Calculated properties

formula & space group & method & CIE L* & a* & b* (CIELAB color) & CIELAB chroma \\
\hline
Ga$_{4}$La$_{3}$Pt$_{2}$ & C2/m, No. 12 & r2SCAN meta-GGA & 77 & 3 & 4 & 5 \\
Sr3Rh2Zn & R-3c & r2SCAN meta-GGA & 73 & 0.00 & 4 & 4 \\
CaYCu2Si2 & P-3m1 & r2SCAN meta-GGA & 81 & -3 & 16 & 17 \\
Ag$_{2}$BaGaSe$_{4}$ & I222, No. 23 & r2SCAN+rVV10 & 51 & 2 & -11 & 11 \\
La$_{2}$O$_{3}$Y & P$\bar{3}$m1, No. 164 & r2SCAN meta-GGA & 88 & -9 & 24 & 26 \\
BaGe$_{2}$InMg & I$\bar{4}$m2, No. 119 & r2SCAN meta-GGA & 77 & -2 & -5 & 5 \\
Ga$_{2}$LaPd$_{2}$Y & P$\bar{3}$m1, No. 164 & r2SCAN meta-GGA & 74 & 4 & 11 & 11 \\
HfPt$_{9}$Ti$_{2}$ & P4/mmm, No. 123 & r2SCAN meta-GGA & 83 & -1 & 0.00 & 1 \\
Hf$_{4}$PSe$_{5}$ & C2/m, No. 12 & r2SCAN meta-GGA & 73 & 1 & 8 & 8 \\
PtZnSb & F-43m & r2SCAN meta-GGA & 71 & 4 & -1 & 4 \\
Ca$_{3}$Ge$_{4}$Ni$_{4}$ & Immm, No. 71 & r2SCAN meta-GGA & 78 & 3 & 7 & 7 \\
Fe$_{4}$MoV$_{5}$ & P4/mmm, No. 123 & r2SCAN meta-GGA & 78 & 0.00 & 0.00 & 0.00 \\
Ca$_{2}$Ga$_{2}$Mg$_{3}$ & C2/m, No. 12 & r2SCAN meta-GGA & 86 & -2 & 6 & 6 \\
MgZnAl4 & Cmc21 & r2SCAN meta-GGA & 94 & -1 & -2 & 2 \\
Ca$_{2}$LaZn$_{2}$ & Cmcm, No. 63 & r2SCAN meta-GGA & 83 & -2 & 9 & 10 \\
Li & Im-3m & r2SCAN meta-GGA & 99 & 0.00 & 0.00 & 0.00 \\
ordered Hf$_{3}$In$_{0.8}$Al$_{0.2}$ & P4/mmm, No. 123 & r2SCAN meta-GGA & 81 & 2 & 4 & 5 \\
AgAu$_{4}$Cu$_{7}$ & C2/m, No. 12 & r2SCAN meta-GGA & 84 & 2 & 8 & 9 \\
Ba$_{4}$Ga$_{5}$ & P6$_{3}$/mmc, No. 194 & r2SCAN meta-GGA & 78 & 2 & 5 & 5 \\
Mo$_{2}$Sc & P6$_{3}$/mmc, No. 194 & r2SCAN meta-GGA & 82 & 4 & 4 & 6 \\
CuHf$_{2}$Pt$_{9}$ & P4/mmm, No. 123 & r2SCAN meta-GGA & 83 & -2 & 1 & 2 \\
Al$_{2}$CuO$_{4}$ spinel & - & r2SCAN meta-GGA & 36 & 5 & -8 & 10 \\
AgCu$_{3}$ & P4/nmm, No. 129 & r2SCAN meta-GGA & 87 & 2 & 6 & 6 \\
Cu$_{4}$La & I4/mmm, No. 139 & r2SCAN meta-GGA & 80 & 2 & 5 & 6 \\